Computed values

DFT (r2SCAN) gives a free-standing 3.04 nm thick (110) film of NiAl in Pm-3m (15 atomic layers) a density of states at the Fermi level of 0.415 states/(eV atom).
binary-encounter-Bethe (BEB) theory on Hartree-Fock orbitals with an ωB97M-V threshold predicts that gaseous GaHEt2 (name: diethylhydridogallium) (remark: not checked against measurements) has an electron-impact ionization rate coefficient (Maxwellian electrons, kT = 2 eV) of 3.6e-16 m³/s, an electron-impact ionization rate coefficient (Maxwellian electrons, kT = 3 eV) of 2.9e-15 m³/s, an electron-impact ionization rate coefficient (Maxwellian electrons, kT = 5 eV) of 1.9e-14 m³/s and an electron-impact ionization rate coefficient (Maxwellian electrons, kT = 10 eV) of 1e-13 m³/s.
r2SCAN+rVV10//rev-vdW-DF2 gives AlH2(acac) adsorbed on Al-terminated θ-CuAl2(001) (acac: acetylacetonate) (remark: the same calculation in rev-vdW-DF2 missed its lab check; the surface itself rearranges) an adsorption energy (negative if bound) of -2.51 eV and a formation energy (against Al(s), CH4(g), H2O(g) and H2(g)) of 2.41 eV.
HISS gives a •N≡Ga3 center near the Si3N4 interface with polar GaN surfaces (0.8 Å into the GaN from interface 2, the N face, (000-1), of GaN against Si3N4, total charge +1, reaction: N-H + H on an anion → bare N + H2) (remark: one path at one site in one model; the end is hardly a minimum; a lower spin state wasn't relaxed; not checked against measurements) a reaction energy (final less initial state) of 6.08 eV.
LAK on r2SCAN geometries gives an H atom (neighbours Zn at 1.67 Å (which has 3 O), Zn at 1.71 Å (4 O); nearest O at 2.45 and 2.56 Å) at interstitial H (charge -1; as H on metal; nearest metals Zn at 1.7 Å, Zn at 1.7 Å, Zn at 2.5 Å, Zn at 2.7 Å and Zn at 2.8 Å) in In-Zn-O in the amorphous phase (In:Zn at. ratio 1:3) (remark: such values missed their lab check, which had only other elements; a learned potential made the glass; usually not the lowest form at this charge) a quadrupole coupling C_Q of ²H of 0.056 MHz and a field-gradient asymmetry η of 0.45.
r2SCAN+rVV10 predicts that the reaction Hf(NMe2)4 → C8H23HfN4* + H* (by C-H scission; Hf(NMe2)4 = tetrakis(dimethylamido)hafnium) at a full inhibitor layer of trimethoxy(phenyl)silane (bound by SiPh(OMe)3 → SiC9H13O3* + ½ H2; 1.3 per nm²), less one molecule per cell, on clean (110) surface of tungsten (surface cell area 1.48 nm²) has a reacting C-H distance at the transition state of 1.47 Å, a reacting H-W distance at the transition state of 2.96 Å and a reacting C-W distance at the transition state of 2.91 Å.
HSE06 on r2SCAN geometries predicts that an O atom (bonded to 1 Ga and 2 Zn; to 1 In, 1 Ga and 2 Zn without the defect; 2.75 Å from the defect) at interstitial H (charge -1; as H on metal; nearest metals Zn at 1.7 Å, In at 1.9 Å, Zn at 2.7 Å, Ga at 2.9 Å and Zn at 3.4 Å) in amorphous multicomponent oxide with In, Ga and Zn cations in a mole ratio of 1:1:2 (remark: such values missed their lab check; a learned potential made the glass; usually not the lowest form at this charge; includes a lasting rearrangement of the glass) has a quadrupole coupling C_Q of ¹⁷O of -3.01 MHz.
rev-vdW-DF2 gives the surface reaction MoO(NH)Cl2(ads) + H(ads) → MoO(NH)Cl(ads) + HCl(ads) on Mo/N-terminated β-Mo2N(001) (remark: this method puts whole depositions too far uphill) a reaction energy (each species adsorbed separately) of 2.31 eV.
r2SCAN-D4/SMD//B3LYP-D4 predicts that the aqueous cleavage of the Si-O bond of Si(OSiH3)(OH)2-OSiH3 (a cluster model of SiO2) by water (helped by H2PO4⁻) (3 further explicit waters, etchant at 1 mol/L, an alternative to the lowest path found, associative path) (remark: this method missed its lab check) has a Gibbs energy barrier at 25 °C (largest rise from the reactants or any minimum reached first) of 57.7 kJ/mol.
ωB97M-V//ωB97X-D3(BJ) predicts that the gas-phase dissociation GeH3Cl → GeH2Cl + H (remark: not checked against measurements) has a bond dissociation energy at 0 K of 3.48 eV.
RPBE ΔSCF on r2SCAN+rVV10 geometries gives a surface Ti atom (bonded to 7 Si, and to C of the adsorbate; level with the adsorbate-free surface's top heavy atom) beside intact adsorbed SiMe3(NHSiMe3) on bare TiSi2 (001) substrate (C54 phase) (surface concentration Γ = 0.64 nm⁻²) (remark: its lab check passed, but had no case like this; the thin slab distorts; the surface is metastable, as it has a lower form; a bond of the surface opens) a core-level Ti 2p3/2 binding-energy shift (relative to the substrate's own line) of 0.52 eV.
DFT (r2SCAN) gives an O atom (bonded to 1 In, 1 Ga and 1 Zn; 2.97 Å from the defect) at an O vacancy holding two H (charge 0; as two H on metals; the missing O was bonded to 2 In and 2 Zn; nearest metals Zn at 2.1 Å, In at 2.2 Å, Zn at 2.6 Å, In at 3.2 Å and Ga at 3.4 Å) in low-density a-InGaZnO4 model with ρ = 5.24 g·cm⁻³ (remark: such values missed their lab check; a learned potential made the glass; includes a lasting rearrangement of the glass) a quadrupole coupling C_Q of ¹⁷O of 5.74 MHz and a field-gradient asymmetry η of 0.12.
hybrid DFT (HSE06) gives a Si-centred dangling bond with mixed Si₂Ge back-bonding in HfO2/SiO2/Si0.75Ge0.25(001) strained to Si (0.4 Å into the Si0.75Ge0.25 from interface 1, the upper (001) face of Si0.75Ge0.25 against SiO2, total charge +1, reaction: Si-H + H on an anion → bare Si + H2) (remark: one path at one site in one model; the reactants have a lower arrangement; this method missed its lab check) a forward barrier of 1.15 eV and a reaction energy (final less initial state) of 0.30 eV.
HSE06+rVV10 on r2SCAN+rVV10 geometries gives 1T-HfS2 monolayer, free-standing, with one top-side S point vacancy and one In atom (remark: not checked against measurements) a barrier to pass through the sheet from where it lands (from above) of 3.95 eV and a barrier to pass through the sheet from where it lands (from below) of 3.35 eV.
rev-vdW-DF2 gives *Al(C2H5)2Cl → *Al(C2H5)Cl + *C2H5 on the Al-terminated (110) facet of Al3Ta (remark: this method missed its lab check; no saddle was found on the path; the top lies below the separated reactants or products) an energy of the proposed path's top above the adsorbed reactant of 0.03 eV and an energy of the proposed path's top relative to the gas-phase reactant of -1.67 eV.
r2SCAN ΔSCF on r2SCAN+rVV10 geometries predicts that a C atom (bonded to 2 O, and to 2 Mo of the surface) of intact adsorbed CO2 on pristine molybdenum (110) substrate (surface concentration Γ = 0.89 nm⁻²) (remark: at best metastable, as a reacted form is lower) has a core-level C 1s binding energy (from the Fermi level, calibrated to one measured line) of 285.56 eV.
PBEsol (partly with r2SCAN force constants) + T-matrix and Boltzmann transport gives the C_O defect in bixbyite indium oxide in Ia-3 (1×10²⁰ cm⁻³ defects in the +4 charge state, C displaced on relaxation into an interstitial–vacancy-like pair, without phonon–carrier scattering) (remark: the same calculation in r2SCAN missed its lab check on dopants that give free carriers; the defect's scattering is probably a little low; the change in the bonds probably reaches beyond the atoms calculated; rough, as an atom is too loosely held to be harmonic) a lattice thermal conductivity at 200 K of 11.8 W/(m K), a lattice thermal conductivity at 400 K of 6.62 W/(m K) and a lattice thermal conductivity at 600 K of 4.85 W/(m K).
DFT (r2SCAN) predicts that Ti on Hf's site next to interstitial H in monoclinic HfO2 in P21/c (charge +1, C1 symmetry, atom: the defect's H, with 1 O, 1 Ti and 1 Hf as neighbours) has a single-atom (Einstein) wavenumber (stiffest axis, with all other atoms held) of 3482 cm-1, a single-atom (Einstein) wavenumber (middle axis, with all other atoms held) of 949 cm-1 and a single-atom (Einstein) wavenumber (softest axis, with all other atoms held) of 567 cm-1.
HSE06 on r2SCAN geometries predicts that an O atom (bonded to 2 In and 1 Ga; 3.40 Å from the defect) at interstitial H (charge +1; as a hydroxyl; nearest metals Ga at 2.5 Å, Zn at 2.6 Å, In at 2.8 Å, In at 2.8 Å and In at 3.0 Å) in amorphous multicomponent oxide with In, Ga and Zn cations in a mole ratio of 2:2:1 (remark: such values missed their lab check; a learned potential made the glass) has a quadrupole coupling C_Q of ¹⁷O of 5.26 MHz.
PBE0-D3(BJ) gives the gas-phase reaction Zr(hmds)(OMe)3 → Zr(OMe)3 + hmds (hmds: bis(trimethylsilyl)amido) (remark: not checked against measurements) a bond dissociation enthalpy at 298 K of 434.6 kJ/mol and a reaction entropy at 298 K and 1 bar of 224 J/(mol K).
DFT (r2SCAN) predicts that diffusion of interstitial sulfur in zinc-blende Si0.5Ge0.5 in F-43m (an ordered alloy, path: the lowest for long-range travel, charge 0) (remark: a rival form or path lies close; not checked against measurements) has a migration volume (positive if pressure raises the barrier) of 0.4 Å³, a slope of the migration barrier with tensile biaxial strain in the (001) plane (minimum over orientations) of -98 meV/%, a slope of the migration barrier with tensile biaxial strain in the (001) plane (maximum over orientations) of 188 meV/%, a slope of the migration barrier with tensile strain under uniaxial stress along [110] (minimum over orientations) of -53 meV/% and a slope of the migration barrier with tensile strain under uniaxial stress along [110] (maximum over orientations) of 120 meV/%.
rev-vdW-DF2 predicts that conversion of surface-bound cyclo[CCHCH(O)CH2CH2CH] to cyclo[CCCH2CH2CH(O)CH] by O adatoms, with OH* as co-product, on Ru(0001) (remark: this method missed its lab check) has an activation barrier from the separately adsorbed reactants of 1.42 eV.
HSE06-D3(BJ)//r2SCAN+rVV10 gives the reaction H(g) + H* → H2(g) (abstraction by a radical) at a surface Si atom on hydrogen-passivated silicon (001) 2×1 surface at +3.0% strain parallel to the surface (2.51 nm² supercell) (remark: not checked against measurements) a reaction energy (from the separated reactants to the separated products) of -1.11 eV, a reaction energy (from the separated reactants to the adsorbed products, before desorption) of -1.15 eV and a desorption energy of the gaseous product of 0.04 eV.
rev-vdW-DF2//r2SCAN+rVV10 gives TiCl4 adsorbed on a full inhibitor layer of acetic acid (bound by AcOH → C2H3O2* + ½ H2; 5.6 per nm²) on pristine (100) surface of TiN (surface cell area 1.78 nm²) (remark: not checked against measurements; the adsorbed precursor is ionized, so this holds only at about one per cell) a molecular adsorption energy (negative if bound) of -0.58 eV.
hybrid DFT (HSE06) gives cubic LiRhGa2 in Fm-3m (after r2SCAN structural relaxation) a mean Fermi velocity of 11.2 ×10⁵ m/s.
HSE06 on r2SCAN geometries predicts that an O atom (neighbours Zn at 1.95 Å (which has 4 O), In at 2.04 Å (5 O), In at 2.05 Å (4 O); 5.42 Å from the defect) at an O vacancy holding one H (charge 0; as H on metal; the missing O was bonded to 1 In and 2 Zn; nearest metals Zn at 1.8 Å, Zn at 2.0 Å, In at 2.1 Å, In at 3.2 Å and Zn at 3.3 Å) in amorphous In-Zn oxide (In:Zn = 1:2) (remark: a learned potential made the glass; it may ionize in a larger cell; this form is never the stable one in HSE06) has a net s spin on the atom (in its PAW sphere) of 0.008 electrons and a net p spin on the atom (in its PAW sphere) of 0.053 electrons.
ωB97X-D3(BJ) gives the product complex of the gas-phase protolysis Ni(acac)2 + HCl → Ni(acac)Cl + Hacac (triplet; Hacac: acetylacetone (enol), acac: acetylacetonate) (remark: a ground state's spin is unsure) an entropy at 298 K and 1 bar relative to the separated reactants of -134.3 J/(mol K).
r2SCAN + Boltzmann transport with a constant mean free path predicts that FeSi-type PtGa (after r2SCAN structural relaxation) (remark: this method missed its lab check) has an ordinary weak-field Hall coefficient at 295 K (negative if electron-like) of 12.5 ×10⁻¹⁰ m³/C.
rev-vdW-DF2 predicts that CH3O adsorbed on Si-terminated NiSi2(111) has a shortest bond from adsorbate O to surface Si of 1.65 Å, a C-H bond length within the adsorbate of 1.10 Å and a C-O bond length within the adsorbate of 1.43 Å.
transition-state theory on r2SCAN+rVV10 gives the reaction Si-O + H2 → Si-H + H-O of one molecule with one Si-O bond in amorphous organosilicate dielectric (SiCOH) averaging 0.33 methyl groups per silicon atom (simulated as Si30C10O55H30) (for one 1.62 Å Si–O bond chosen for its low-energy transition state, attacked Si coordinated by 4 O, leaving O by 2 Si, Si–O–Si angle 122°) (remark: not checked against measurements; the glass is a bond-switching model; no tunnelling or back reaction) a log10 of the prefactor in s⁻¹ (including the zero-point term, 25 °C) of 8.9, a log10 of the rate constant in s⁻¹ (once the molecule is beside the bond, 400 °C) of -7.7, a log10 of the rate per bond in s⁻¹ (in equilibrium with the gas at 1 bar, 400 °C) of -9.5, a log10 of the prefactor in s⁻¹ (including the zero-point term, 400 °C) of 8.8, a log10 of the rate constant in s⁻¹ (once the molecule is beside the bond, 900 °C) of -0.8 and a log10 of the rate per bond in s⁻¹ (in equilibrium with the gas at 1 bar, 900 °C) of -2.6.
DFT (r2SCAN) gives an In atom (bonded to 6 O; to 5 O without the defect; 2.61 Å from the defect) at interstitial H (charge +1; as a hydroxyl; nearest metals In at 2.6 Å, In at 2.6 Å, In at 3.0 Å, Ga at 3.2 Å and In at 3.8 Å) in amorphous In-Ga-Zn oxide (In:Ga:Zn = 3:1:1) (remark: not checked against measurements; a learned potential made the glass; without the cell's charged background, about 0.2 eV higher per unit of positive charge; with the core hole its sign may differ) an initial-state In 1s binding-energy shift (relative to its element's mean in the defect-free film) of 0.12 eV and an initial-state In 1s binding-energy shift (relative to the same atom without the defect) of 0.21 eV.
r2SCAN-D4//ωB97X-D3(BJ) gives the gas-phase dissociative ionization e⁻ + Hf(NMe2)3(OiPr) → Hf(NMe2)2(OiPr)⁺ + NMe2 + 2 e⁻ (remark: not checked against measurements) a thermochemical threshold energy at 0 K of 9.22 eV.